Calculated properties

At the r²SCAN+rVV10 level, K/Ta co-substituted Sr<sub>2</sub>TiO<sub>4</sub> (Ruddlesden-Popper phase, 2 K replacing Sr and 2 Ta replacing Ti in 4 f.u.) (most stable ordering identified (P4mm), optimized at zero stress) (remark: not checked against measurements) shows a mean bond length of Ta of 1.967 Å, a shortest bond of Ta of 1.894 Å, an effective coordination number of Ta of 5.8, a largest displacement of Ta from its ideal site of 0.06 Å and a largest displacement of O from its ideal site of 0.10 Å.

At the PBE0-D3(BJ) level, the gas-phase reaction V(NtBu)(OiPr)3 → V(NtBu)(OH)(OiPr)2 + propene (remark: not checked against measurements) shows a reaction enthalpy at 298 K of 83.7 kJ/mol and a reaction entropy at 298 K and 1 bar of 197 J/(mol K).

At the HSE06-D3(BJ)//r²SCAN+rVV10 level, an inhibitor layer of hexanethiol (bound by HexSH + OH* → C6H13S* + H2O) on a-SiO<sub>2</sub> with an OH site density of 4.1 sites/nm² (in-plane cell area 1.45 nm²) (remark: r2SCAN+rVV10 missed its lab check on layers' densities and losses; one patch of a glass that a learned potential made; the slab has a lower form; this layer may not form) shows a reaction energy per added molecule (from 0 to 0.7 per nm²) of -0.21 eV, a reaction energy per added molecule (from 0.7 to 1.4 per nm²) of 0.11 eV, a reaction energy per added molecule (from 1.4 to 2.1 per nm²) of -0.03 eV and a reaction energy per added molecule (from 2.1 to 2.8 per nm²) of 0.24 eV.

At the PBEsol+SOC + Landauer transport level, the Σ83 (119)[1-10] symmetric tilt grain boundary in fcc Ir (remark: the same calculation in r2SCAN missed its lab check; may not be converged) shows a specific resistance of 0.614 fΩ m², a mean electron reflection probability of 54.3 % and a Landauer conductance per area of 0.8850 ×10¹⁵ S/m².

At the PBEsol ΔSCF on r²SCAN+rVV10 geometries level, a C atom (bonded to 3 H and C) of intact adsorbed C2H6 on pristine C54 TiSi<sub>2</sub>(001) (adsorbed at an areal density of 0.64/nm²) (remark: its lab check passed, but had no case like this; the thin slab distorts; the surface is metastable, as it has a lower form) shows a core-level C 1s binding energy (from the Fermi level, calibrated to one measured line) of 285.47 eV.

According to ωB97M-V//ωB97X-D3(BJ), the gas-phase ion-pair formation e⁻ + WF2Cl → WFCl⁺ + F⁻ + e⁻ (remark: not checked against measurements) has a thermochemical threshold energy at 0 K of 10.51 eV.

According to r²SCAN+rVV10, C<sub>2</sub>H<sub>6</sub> on pristine cubic (bixbyite) In<sub>2</sub>O<sub>3</sub>(111) (intact molecule, surface coverage 0.56 nm^-2) has a shortest nonbonded distance from adsorbate H to surface In of 2.65 Å, a largest change in C-H bond length on adsorption of 0.007 Å and a largest change in C-C bond length on adsorption of -0.001 Å.

At the rev-vdW-DF2 level, Ni(cyclo[C(CHCH3)CHCHCHCH])(EtCp) adsorbed on Al/Ni-terminated NiAl(110) shows a net Bader charge on the adsorbate of -1.45 e, a work function change on adsorption (one adsorbate per 1.64 nm²) of -0.88 eV and a highest harmonic wavenumber of the adsorbate of 3143 cm-1.

At the HSE06 on r²SCAN geometries level, an O atom (bonded to 1 In and 2 Ga; 3.40 Å from the defect) at an O vacancy holding one H (charge -1; as H on metal; the missing O was bonded to 1 In, 1 Ga and 2 Zn; nearest metals Ga at 1.9 Å, Zn at 2.1 Å, In at 2.3 Å, Ga at 2.4 Å and Zn at 2.5 Å) in amorphous InGaZnO4 (cooled at 270 K/ps) (remark: such values missed their lab check; a learned potential made the glass; metals trap two of the electrons, and in HSE06 such forms are almost never as stable as charge +1) shows a quadrupole coupling C_Q of ¹⁷O of 4.85 MHz.

At the PBE0-D3(BJ) level, the gas-phase reaction WCl5 + SiH4 → WHCl4 + SiH3Cl (remark: not checked against measurements; spin-orbit coupling is treated only roughly) shows a reaction enthalpy at 298 K of 5.8 kJ/mol and a reaction entropy at 298 K and 1 bar of 35 J/(mol K).

According to scalar-relativistic ωB97M-V, an isolated system of one neutral scandium atom and one neutral gallium atom (spin-polarized (unrestricted), lowest state found) (remark: unlike r2SCAN's) has a net number of unpaired spins (0.25 Å apart) of 2 and a net number of unpaired spins (2.2 Å apart) of 2.

At the HSE06 on r²SCAN geometries level, an In atom (bonded to 5 O at 2.07 to 2.29 Å) in amorphous In-Ga-Zn oxide (In:Ga:Zn = 10:1:1) (defect-free, quenched sample 3) (remark: such values missed their lab check, which had only other elements; a learned potential made the glass) shows a quadrupole coupling C_Q of ¹¹⁵In of 132 MHz.

According to HSE06 on r²SCAN geometries, an O atom (bonded to 2 In and 1 Ga; 3.28 Å from the defect) at an O vacancy (charge +2; the missing O was bonded to 4 In; nearest metals In at 2.4 Å, In at 2.6 Å, In at 2.6 Å, In at 2.7 Å and Ga at 3.8 Å) in a-InGaZnO (In:Ga:Zn = 3:2:1) (remark: such values missed their lab check; a learned potential made the glass) has a quadrupole coupling C_Q of ¹⁷O of 5.72 MHz.

At the r²SCAN+rVV10 level, Al<sub>0.67</sub>Sc<sub>0.33</sub>N (wurtzite), Y content 16.7% of cation sites ((0001) film, ε<sub>xx</sub> = ε<sub>yy</sub> = -3%, single SQS cell (Al<sub>24</sub>Sc<sub>16</sub>Y<sub>8</sub>N<sub>48</sub>)) (remark: not checked against measurements) shows a longitudinal sound speed along c at open circuit of 8.07 km/s.

According to LAK on r²SCAN geometries, an O atom (bonded to 3 Ga; 3.16 Å from the defect) (the lower in coupling of 2 such) at interstitial H (charge +1; as a hydroxyl; nearest metals Ga at 2.5 Å, Ga at 2.5 Å, Zn at 2.6 Å, Zn at 2.9 Å and Ga at 3.1 Å) in a-GaZnO (Ga:Zn = 5:1) (remark: such values missed their lab check; a learned potential made the glass) has a quadrupole coupling C_Q of ¹⁷O of 3.29 MHz.

At the scalar-relativistic Hartree-Fock level, an isolated pair of neutral Cd and Cs atoms (lowest electronic state found, relative to the separate atoms) (remark: not checked against measurements) shows an interaction energy (0.8 Å apart) of 757.8 eV, an interaction energy (0.9 Å apart) of 484.1 eV, an interaction energy (1 Å apart) of 308.4 eV, an interaction energy (1.1 Å apart) of 199.0 eV, an interaction energy (1.2 Å apart) of 131.4 eV and an interaction energy (1.3 Å apart) of 89.10 eV.

According to r²SCAN ΔSCF on r²SCAN+rVV10 geometries, a surface Ru atom (bonded to 9 Ru, and to N of the adsorbate; 0.1 Å above the adsorbate-free surface's top heavy atom) beside intact adsorbed NF3 on pristine Ru(0001) (adsorbed at an areal density of 0.99/nm²) (remark: its lab check passed, but had no case like this; at best metastable, as a reacted form is lower) has a core-level Ru 3d5/2 binding energy (from the Fermi level, calibrated to one measured line) of 279.81 eV, a core-level Ru 3d5/2 binding-energy shift (relative to the substrate's own line) of -0.18 eV, an initial-state part of the Ru 3d5/2 shift (relative to the substrate's own line) of -0.22 eV and a final-state (screening) part of the Ru 3d5/2 shift (relative to the substrate's own line) of 0.04 eV.

According to transition-state theory on HSE06-D3(BJ)//r²SCAN+rVV10, the reaction [C2H3O2]* + Ru(cymene)(chd) → [C2H3O2]Ru(cymene)* + chd (Ru(cymene)(chd) = (1,3-cyclohexadiene)(p-cymene)ruthenium) at a full inhibitor layer of acetic acid (bound by AcOH + NH2* → C2H3O2* + NH3; 4.3 per nm²) on non-crystalline Si<sub>3</sub>N<sub>4</sub> with 4.3 surface NH<sub>2</sub> and 4.3 surface NH per square nanometer (at a gas pressure of 10 Pa, in a 1.16 nm² simulation cell) (remark: not checked against measurements; from a constrained structure, not a true saddle; its edge-sharing tetrahedra may be unusually reactive; one patch of a glass that a learned potential made; the slab has a lower form; the true top may be higher; with estimated vibrations) has a Arrhenius activation energy of the reaction from the adsorbed state (250 °C) of 3.60 eV, a log10 of the rate constant of the reaction from the adsorbed state in s⁻¹ (250 °C) of -20.4 and a log10 of the reaction probability per collision (250 °C) of -31.0.

According to transition-state theory with Eckart tunneling on ωB97M-V//ωB97X-D3(BJ), the reaction SiCl(CH<sub>3</sub>)<sub>3</sub>(g) + SiH<sub>4</sub>(g) → CH<sub>3</sub>Si(CH<sub>3</sub>)<sub>2</sub>SiH<sub>3</sub>(g) + HCl(g) (remark: not checked against measurements) has a log10 of the rate constant in cm³ molecule⁻¹ s⁻¹ (100 °C, high-pressure limit) of -47.5, a log10 of the rate constant in cm³ molecule⁻¹ s⁻¹ (200 °C, high-pressure limit) of -40.1, a log10 of the rate constant in cm³ molecule⁻¹ s⁻¹ (300 °C, high-pressure limit) of -35.2 and a log10 of the rate constant in cm³ molecule⁻¹ s⁻¹ (400 °C, high-pressure limit) of -31.7.

At the scalar-relativistic Hartree-Fock level, an isolated system of one neutral iron atom and one neutral iridium atom (most stable electronic state found, E = 0 for the dissociated atoms) (remark: not checked against measurements; lacks spin-orbit coupling, which matters here) shows an interaction energy (1.6 Å apart) of 11.31 eV, an interaction energy (1.8 Å apart) of 4.840 eV and an interaction energy (2 Å apart) of 2.063 eV.

According to DFT (r2SCAN), an H atom (of a hydroxyl; nearest O at 0.977 and 2.23 Å; its O has In at 2.20 Å (which has 6 O), In at 2.27 Å (6 O), In at 2.37 Å (5 O)) at interstitial H (charge +1; as a hydroxyl; nearest metals In at 2.5 Å, In at 2.7 Å, In at 2.7 Å, In at 2.9 Å and In at 3.2 Å) in a-InGaO (In:Ga = 3:1) (remark: such values missed their lab check, which had only other elements; a learned potential made the glass) has a quadrupole coupling C_Q of ²H of 0.263 MHz and a field-gradient asymmetry η of 0.05.

According to optB88-vdW//rev-vdW-DF2, the reaction MoO2I2* + B* → MoO2I* + BI* on Mo(110) (remark: the same calculation in rev-vdW-DF2 missed its lab check) has an activation barrier from the separately adsorbed reactants of 1.05 eV.

At the B2GP-PLYP-D3(BJ)//ωB97X-D3(BJ) level, the formation of the TaHCl<sub>3</sub>⁺/H⁻ ion pair in electron collisions with free TaH<sub>2</sub>Cl<sub>3</sub> molecules (remark: not checked against measurements) shows a thermochemical threshold energy at 0 K of 9.28 eV.

According to RPBE on r²SCAN geometries, Ag on Al's site in Al3Sc (Pm-3m) (remark: not checked against measurements) has a solution energy (against bulk Ag and bulk Al) of 0.09 eV.

At the PBEsol ΔSCF on r²SCAN+rVV10 geometries level, a Cl atom (in Cl3Si; bonded to Si, and to Hf of the surface; one of 2 alike) of the adsorbed product of the step O-H* + SiCl4 → O-SiCl3* + HCl on hydroxylated m-HfO<sub>2</sub>(-111) with terminal and bridging OH coverages of 2.3 and 2.3 nm⁻² (adsorbed at an areal density of 0.76/nm²) (remark: not checked against measurements; the product may have lower forms) shows a core-level Cl 2p3/2 binding-energy shift (relative to Cl bonded to Si in gaseous SiCl4) of -2.31 eV.

At the r²SCAN+rVV10 level, SiMe3Cl adsorbed on bare α-MoO3(010) (coverage 0.77 per nm², reacted: split into SiC2H6Cl (on O) and CH3O (with O from the surface, unbound), 1 Si-C bond opened) (remark: not checked against measurements; other products may be lower) shows a reactive adsorption energy from the gas (negative if exothermic) of -0.61 eV.

At the r²SCAN+rVV10 level, a free-standing (100) slab of polar orthorhombic (Pca21) ZrO<sub>2</sub> with 4 cation layers (polar axis along c, clean surfaces) (remark: not checked against measurements; it may have no barrier to the lower form; only metastable; the k-mesh can miss a band edge) shows an electron affinity (from the bulk band edge, face with the higher vacuum level) of 3.67 eV and an electron affinity (from the bulk band edge, face with the lower vacuum level) of 3.33 eV.

According to PBE0-D3(BJ)/SMD//B3LYP-D4, the aqueous oxidation of the Si-Si bond of SiH2-Si on an edge of a ten-atom cage cut from silicon and capped with H, as on a (100) face (a cluster model of silicon) by peracetic acid (microsolvated by 3 additional waters, 1 mol/L etchant, concerted oxidation) (remark: this method missed its lab check; the change with temperature is unreliable) has a log10 of the Eyring rate per bond in s⁻¹ (80 °C, 1 mol/L of etchant) of -4.2.

At the PBE0-D3(BJ)//ωB97X-D3(BJ) level, gaseous C2HCl3 (name: trichloroethylene) (remark: not checked against measurements) shows an anion vertical detachment energy of 2.92 eV.

At the r²SCAN-D4/SMD//B3LYP-D4 level, the H<sub>2</sub>SO<sub>4</sub>-assisted Si(NH<sub>2</sub>)<sub>3</sub>-NHSiH<sub>3</sub> + H2O reaction (aqueous Si–N cleavage, silicon nitride cluster model) (explicit solvation by 3 extra waters, 1 molar etchant in preassociated form, associative channel) (remark: this method missed its lab check; the vibrations don't confirm a saddle) shows a Gibbs energy of the sixth transition state relative to the separated reactants (H transfer, 25 °C) of -84.2 kJ/mol.

At the rev-vdW-DF2 level, Ni(CH<sub>2</sub>CHCH<sub>2</sub>) adsorbed on δ-Ni<sub>2</sub>Si(100) (b < a < c setting) with Ni termination (remark: this method missed its lab check) shows a formation energy (against Ni(s), CH4(g) and H2(g)) of 1.98 eV.

At the rev-vdW-DF2 level, the elementary step SiCl<sub>2</sub>N(C(CH<sub>3</sub>)(NCH<sub>3</sub>))(CH<sub>3</sub>)* → SiClN(C(CH<sub>3</sub>)(NCH<sub>3</sub>))(CH<sub>3</sub>)* + Cl* on NiSi(111) with mixed Ni/Si termination (remark: not checked against measurements) shows a reaction energy (each species adsorbed separately) of -0.22 eV.